{"formula": "dissociation of aqueous [VO(H2O)5]²⁺ into [VO(OH)(H2O)4]⁺ and H⁺", "xc": "ωB97M-V/SMD//B3LYP-D4 with 12 explicit outer waters", "remark": "this method missed its lab check; the method's mean absolute error on like measurements is 1.6 log units; a structure keeps a stray imaginary mode", "pK_a at 25 °C": 3.4, "standard Gibbs free energy of reaction at 25 °C [kJ mol⁻¹]": 19.3}
{"formula": "SiCl(CH3)2* fragmentation step giving SiClCH3* + CH3* on an Co(0001) slab", "xc": "RPBE//rev-vdW-DF2", "remark": "not checked against measurements", "ΔE_rxn (species adsorbed separately) [eV]": 0.19}
{"formula": "zincblende indium(III) phosphide", "case": "iodine incorporated on the phosphorus sublattice, charge state +2", "xc": "HSE06 (partly with r²SCAN force constants) + T-matrix", "remark": "not checked against measurements; the defect's scattering is probably a little low; a weak resonance can come from the cell's size", "resonant frequency of phonon–defect scattering [THz]": 3.1}
{"formula": "gas-phase reaction MoOCl4 + B(OH)(OSiH3)2 → MoO(OB(OSiH3)2)Cl3 + HCl", "case": "second reactant: a molecular model of boron's hydroxyl; surface modeled: silica", "xc": "transition-state theory with Eckart tunneling on r²SCAN-D4//ωB97X-D3(BJ)", "remark": "not checked against measurements", "log₁₀ of the second-order rate constant (cm³ molecule⁻¹ s⁻¹) in the infinite-pressure limit at 100 °C": -18.0, "log₁₀ of the second-order rate constant (cm³ molecule⁻¹ s⁻¹) in the infinite-pressure limit at 200 °C": -17.5, "log₁₀ of the second-order rate constant (cm³ molecule⁻¹ s⁻¹) in the infinite-pressure limit at 300 °C": -17.1, "log₁₀ of the second-order rate constant (cm³ molecule⁻¹ s⁻¹) in the infinite-pressure limit at 400 °C": -16.8}
{"formula": "BCl3 on Si-CH3-terminated α-cristobalite SiO2(101) (4.9 Si-CH3 per nm²)", "case": "adsorbed without dissociation, 0.61/nm²", "xc": "r²SCAN+rVV10", "adsorbate charge state from Bader charge analysis (net charge, electron gain negative) [e]": 0.00, "vacuum-level change caused by the adsorbate [eV]": 0.04}
{"formula": "near-interface Si_C in SiO2/4H-SiC (polar faces)", "case": "in 4H-SiC at a depth of 6.4 Å from its Si-face (0001) interface with SiO2 (no. 1), 4 Si in the site's first shell", "xc": "HSE06 hybrid DFT", "remark": "one site in one model; this method missed its lab check", "ε_vert(+1 → 0) − E_VBM of 4H-SiC [eV]": 0.68, "lattice relaxation energy following the vertical +1 → 0 transition [eV]": 0.37, "ε_vert(0 → +1) − E_VBM of 4H-SiC [eV]": 0.01, "lattice relaxation energy following the vertical 0 → +1 transition [eV]": 0.30, "configuration-coordinate difference ΔQ between the +1 and 0 charge states [amu^½ Å]": 0.9}
{"formula": "4H-SiC", "sg": "P63mc", "case": "F on C's site next to a vacancy of Si, 4H polytype, charge -2, spin 1/2, on the hexagonal site of Si and the quasi-cubic site of C, about C1 symmetry, nucleus: Si with 4 C at 1.83 to 1.92 Å, 1.83 Å from the atom with the most spin", "xc": "PBEsol on HSE06 geometries", "remark": "the isotropic part lacks core polarization", "isotropic part of the ²⁹Si hyperfine tensor [MHz]": 20.7, "anisotropic HF interaction constant b for ²⁹Si (defined by A∥ = a + 2b) [MHz]": 0.49}
{"formula": "the gas-phase dissociative ionization e⁻ + Si(CH2Ph)(OMe)3 → Si(CH2Ph)(OMe)2 + OCH3⁺ (rearranged) + 2 e⁻", "xc": "PBE0-D3(BJ)//ωB97X-D3(BJ)", "remark": "not checked against measurements", "thermochemical threshold at 0 K [eV]": 12.29}